First-principles data

Q: What does PET-MAD-S 1.6 (machine-learned potential) give for Bi₂KRbF₈ (C2/m, No. 12) (remark: without LO-TO splitting)?
A: The highest optical phonon frequency at Γ is 423 cm^-1.